{"compound": "borophosphosilicate glass (BPSG) with 3 B and 2 P atoms per 14 Si atoms (Si₂₈B₆P₄O₇₅ cell)", "system": "reaction B-O + H2S → B-SH + H-O of one molecule with one B-O bond, at one 1.37 Å bond picked for a low transition state, with the attacked B bonded to 3 O, and the leaving O to 1 B and 1 Si at an angle of 127° to the bond", "method": "r²SCAN+rVV10", "remark": "the glass is a bond-switching model", "zero-point energy correction to the pre-reaction complex energy (relative to the free gas and the empty glass) [eV]": 0.08, "ZPE correction to the TS energy (relative to the gas-phase molecule and the empty glass) [eV]": -0.01, "zero-point energy correction to the reaction energy (relative to the free gas and the empty glass) [eV]": 0.14}
{"compound": "amorphous MgSiO₃ network", "system": "reaction Si-O + HBr → Si-Br + H-O of one molecule with one Si-O bond, at one 1.64 Å bond picked for a low transition state, with the attacked Si bonded to 4 O, and the leaving O to 1 Si and 2 Mg at angles of 116° and 134° to the bond", "method": "r²SCAN+rVV10", "remark": "a learned potential made the glass; other bonds change too", "zero-point energy correction to the pre-reaction complex energy (relative to the free gas and the empty glass) [eV]": 0.07, "zero-point energy correction to the reaction energy (relative to the free gas and the empty glass) [eV]": 0.16}
{"compound": "hydrogen-containing amorphous carbon (36 at.% H, cell formula C₉₆H₅₄)", "system": "reaction C-C + HBr → C-Br + H-C of one molecule with one C-C bond, at one 1.57 Å bond picked as typical, with the attacked C bonded to 1 H and 3 C, and the leaving C to 4 C at angles of 98°, 104° and 121° to the bond", "method": "r²SCAN+rVV10", "remark": "the glass is a bond-switching model", "zero-point energy correction to the pre-reaction complex energy (relative to the free gas and the empty glass) [eV]": 0.05}
{"compound": "compacted amorphous SiO₂", "system": "reaction Si-O + NH3 → Si-NH2 + H-O of one molecule with one Si-O bond, at one 1.64 Å bond picked for a low transition state, with the attacked Si bonded to 4 O, and the leaving O to 2 Si at an angle of 122° to the bond", "method": "r²SCAN+rVV10", "remark": "the glass is a bond-switching model", "zero-point energy correction to the pre-reaction complex energy (relative to the free gas and the empty glass) [eV]": 0.14, "ZPE correction to the TS energy (relative to the gas-phase molecule and the empty glass) [eV]": 0.01, "zero-point energy correction to the reaction energy (relative to the free gas and the empty glass) [eV]": 0.08}
{"compound": "H-free amorphous silicon oxycarbide with 9 at.% C (Si₄₂C₁₀O₆₄ model)", "system": "reaction Si-C + HBr → Si-Br + H-C of one molecule with one Si-C bond, at one 1.89 Å bond picked as typical, with the attacked Si bonded to 2 O and 2 C, and the leaving C to 4 Si at angles of 82°, 112° and 120° to the bond", "method": "r²SCAN+rVV10", "remark": "the glass is a bond-switching model", "zero-point energy correction to the pre-reaction complex energy (relative to the free gas and the empty glass) [eV]": 0.03, "ZPE correction to the TS energy (relative to the gas-phase molecule and the empty glass) [eV]": -0.01, "zero-point energy correction to the reaction energy (relative to the free gas and the empty glass) [eV]": 0.16}
{"compound": "Si₂₇C₁₈O₄₅H₅₄ model of porous organosilicate glass (SiCOH) with two methyls for every three silicon atoms", "system": "reaction Si-CH3 + CH3OH → Si-OCH3 + CH4 of one molecule with one Si-CH3 bond, at one 1.83 Å bond picked as typical, with the attacked Si bonded to 3 O and 1 C, and the leaving C to 3 H and 1 Si at angles of 110°, 110° and 112° to the bond", "method": "r²SCAN+rVV10", "remark": "the glass is a bond-switching model", "zero-point energy correction to the pre-reaction complex energy (relative to the free gas and the empty glass) [eV]": 0.03, "ZPE correction to the TS energy (relative to the gas-phase molecule and the empty glass) [eV]": -0.09, "change in zero-point energy on reaction, from the free gas and the empty glass to the reacted glass and the free by-product [eV]": -0.01}
{"compound": "organosilicate glass (SiCOH) with one methyl group to three Si (modelled as Si30C10O55H30)", "system": "reaction Si-CH3 + H2S → Si-SH + CH4 of one molecule with one Si-CH3 bond, at one 1.84 Å bond picked as typical, with the attacked Si bonded to 3 O and 1 C, and the leaving C to 3 H and 1 Si at angles of 110°, 111° and 111° to the bond", "method": "r²SCAN+rVV10", "remark": "the glass is a bond-switching model", "zero-point energy correction to the pre-reaction complex energy (relative to the free gas and the empty glass) [eV]": 0.03, "change in zero-point energy on reaction, from the free gas and the empty glass to the reacted glass and the free by-product [eV]": 0.07}
{"compound": "amorphous TiO₂ network", "system": "reaction Ti-O + CH3OH → Ti-OCH3 + H-O of one molecule with one Ti-O bond, at one 2.08 Å bond picked for a low transition state, with the attacked Ti bonded to 5 O, and the leaving O to 2 Ti at an angle of 143° to the bond", "method": "r²SCAN+rVV10", "remark": "a learned potential made the glass", "zero-point energy correction to the pre-reaction complex energy (relative to the free gas and the empty glass) [eV]": 0.13}
{"compound": "amorphous SiO₂ with one OH group per six Si atoms (Si₃₆O₇₅H₆ model)", "system": "reaction Si-O + HBr → Si-Br + H-O of one molecule with one Si-O bond, at one 1.63 Å bond picked for a low transition state, with the attacked Si bonded to 4 O, and the leaving O to 2 Si at an angle of 136° to the bond", "method": "r²SCAN+rVV10", "remark": "the glass is a bond-switching model", "zero-point energy correction to the pre-reaction complex energy (relative to the free gas and the empty glass) [eV]": 0.04, "zero-point energy correction to the reaction energy (relative to the free gas and the empty glass) [eV]": 0.13}
{"compound": "amorphous InGaZnO4", "system": "reaction Ga-O + H2O → Ga-OH + H-O of one molecule with one Ga-O bond, at one 1.91 Å bond picked for a low transition state, with the attacked Ga bonded to 5 O, and the leaving O to 2 Ga and 1 In at angles of 104° and 105° to the bond", "method": "r²SCAN+rVV10", "remark": "a learned potential made the glass; other bonds change too", "zero-point energy correction to the pre-reaction complex energy (relative to the free gas and the empty glass) [eV]": 0.10, "zero-point energy correction to the reaction energy (relative to the free gas and the empty glass) [eV]": 0.12}
{"compound": "amorphous Nb₂O₅ network", "system": "reaction Nb-O + CH3OH → Nb-OCH3 + H-O of one molecule with one Nb-O bond, at one 2.15 Å bond picked as typical, with the attacked Nb bonded to 6 O, and the leaving O to 3 Nb at angles of 118° and 131° to the bond", "method": "r²SCAN+rVV10", "remark": "a learned potential made the glass; other bonds change too", "zero-point energy correction to the pre-reaction complex energy (relative to the free gas and the empty glass) [eV]": 0.13}
{"compound": "amorphous GeSe network", "system": "reaction Ge-Se + H2O → Ge-OH + H-Se of one molecule with one Ge-Se bond, at one 2.52 Å bond picked for a low transition state, with the attacked Ge bonded to 3 Se, and the leaving Se to 2 Ge at an angle of 89° to the bond", "method": "r²SCAN+rVV10", "remark": "a learned potential made the glass", "zero-point energy correction to the pre-reaction complex energy (relative to the free gas and the empty glass) [eV]": 0.06}
{"compound": "amorphous Si₅₂N₅₆H₁₆ (a model of Si-rich SiN:H at 13 at.% H concentration)", "system": "reaction Si-H + HCl → Si-Cl + H2 of one molecule with one Si-H bond, at one 1.48 Å bond picked for a low transition state, with the attacked Si bonded to 1 H and 3 N, and the leaving H to 1 Si", "method": "r²SCAN+rVV10", "remark": "the glass is a bond-switching model", "zero-point energy correction to the pre-reaction complex energy (relative to the free gas and the empty glass) [eV]": 0.05, "ZPE correction to the TS energy (relative to the gas-phase molecule and the empty glass) [eV]": 0.02, "change in zero-point energy on reaction, from the free gas and the empty glass to the reacted glass and the free by-product [eV]": -0.11}